Task: estimate the TASK result for the K2HfH6 (10-10) surface [P-62m, #189] (16.3 Å thick) (remark: doubtful: the result may have an error that comes from the set-up or the analysis).
Answer: calculated VBM–CBM gap 3.80 eV

Task: estimate the HISS result for a film with its surfaces parallel to the (11-20) planes of Ga4BP4Sb (slab thickness of about 8 Å, indexed in the ordered cell, P atoms nearest the surface replaced with As).
Answer: calculated VBM–CBM gap 1.18 eV

Task: estimate the hybrid DFT (HSE06) result for Ti2Fe3Sb2 [R3m, #160].
Answer: calculated VBM–CBM gap 1.72 eV

Task: estimate the HSEsol result for the TiAl6 (100) surface [C2/m, #12] (9.5 Å thick).
Answer: calculated VBM–CBM gap 0.00 eV

Task: estimate the AM05 result for PbGeGa2F10 [C2, #5].
Answer: calculated VBM–CBM gap 3.80 eV

Q: What does DFT (PBEsol) give for the (100) surface of BaRh2Zn2 [I4/mmm] (6.7 Å film)?
A: The calculated VBM–CBM gap is 0.00 eV.

Task: estimate the HISS result for a sheet of TiMo2S6 [Cm] (1 layer).
Answer: calculated VBM–CBM gap 0.73 eV

Q: What does hybrid DFT (HSE06) give for Cd2Sn2S3Te [P4mm, #99]?
A: The calculated VBM–CBM gap is 0.00 eV.